DFT results

Q: What does r2SCAN give for intermetallic Ra3Au2 (space group R-3m)?
A: The D_calc is 7.43 g/cm3, the energy relative to the most stable decomposition products is 0 meV atom⁻¹, the crystal binding energy relative to isolated atoms is 2.85 eV atom⁻¹ and the density of states at the Fermi energy is 0.34 per eV per atom.

Task: estimate the r2SCAN+rVV10 result for the cesium titanium oxide Cs2Ti2O5 (space group P-43m).
Answer: D_calc 3.61 g/cm3, energy relative to the most stable decomposition products 145 meV atom⁻¹ and crystal binding energy relative to isolated atoms 5.66 eV atom⁻¹

Q: What does r2SCAN+rVV10 give for CsAuO (space group I4/mmm)?
A: The D_calc is 7.35 g/cm3 and the crystal binding energy relative to isolated atoms is 3.43 eV atom⁻¹.
Experimentally, CsAuO (tetragonal, KAgO type, I-4) has a density of 7.21 g/cm³ (X-ray).

Task: estimate the r2SCAN+rVV10 result for Cs4TiGeO6 (space group Cmc21).
Answer: D_calc 4.81 g/cm3, energy relative to the most stable decomposition products -3 meV atom⁻¹ and crystal binding energy relative to isolated atoms 4.75 eV atom⁻¹

Task: estimate the r2SCAN result for the magnesium zinc fluoride Mg2ZnF6 (space group P321).
Answer: D_calc 3.85 g/cm3 and crystal binding energy relative to isolated atoms 4.53 eV atom⁻¹

Q: What does r2SCAN give for KLiO (space group Cmce)?
A: The D_calc is 2.36 g/cm3 and the crystal binding energy relative to isolated atoms is 3.32 eV atom⁻¹.

Task: estimate the r2SCAN result for ZnMoN2 (space group P63mc).
Answer: D_calc 7.52 g/cm3, energy relative to the most stable decomposition products 15 meV atom⁻¹ and crystal binding energy relative to isolated atoms 4.59 eV atom⁻¹

Q: What does PBEsol give for the thorium tin selenide ThSnSe (space group I4/mmm)?
A: The D_calc is 9.30 g/cm3 and the density of states at the Fermi energy is 0.39 per eV per atom.

Task: estimate the r2SCAN+D4 result for xenotime YPO4 (space group I41/amd).
Answer: D_calc 4.29 g/cm3 and energy relative to the most stable decomposition products -205 meV atom⁻¹
When YPO4 (I41/amd) is measured, the density is 4.307 g/cm³ (xenotime (zircon type), 299 K, X-ray density, X-ray diffraction).

Task: estimate the r2SCAN result for Ga7Zr3N10 (space group R3m).
Answer: D_calc 6.39 g/cm3, crystal binding energy relative to isolated atoms 5.20 eV atom⁻¹ and density of states at the Fermi energy 0.118 per eV per atom

Q: What does r2SCAN give for the sodium lithium vanadium oxide NaLiV2O6 (space group R3)?
A: The D_calc is 3.71 g/cm3, the energy relative to the most stable decomposition products is 70 meV atom⁻¹ and the crystal binding energy relative to isolated atoms is 5.36 eV atom⁻¹.

Q: What does r2SCAN give for the lithium zinc fluoride Li2ZnF4 (space group R-3)?
A: The D_calc is 2.87 g/cm3, the energy relative to the most stable decomposition products is 66 meV atom⁻¹ and the crystal binding energy relative to isolated atoms is 4.02 eV atom⁻¹.

Task: estimate the PBEsol result for intermetallic Lu2NiIr (space group Fm-3m).
Answer: D_calc 14.05 g/cm3 and density of states at the Fermi energy 0.50 per eV per atom

Task: estimate the LDA result for the magnesium tantalum copper phosphide Mg2TaCu3P4 (space group P-42m).
Answer: D_calc 5.09 g/cm3

Q: What does r2SCAN+rVV10 give for chalcopyrite CdSiAs2 (space group I-42d)?
A: The D_calc is 5.09 g/cm3, the energy relative to the most stable decomposition products is -48 meV atom⁻¹ and the crystal binding energy relative to isolated atoms is 3.26 eV atom⁻¹.
In experiments on it, the density is 5.117 g/cm³ (chalcopyrite, X-ray).

Q: What does r2SCAN give for the manganese iron silicide MnFe5Si2 (space group P4/mmm)?
A: The D_calc is 7.26 g/cm3, the crystal binding energy relative to isolated atoms is 4.66 eV atom⁻¹ and the density of states at the Fermi energy is 0.57 per eV per atom.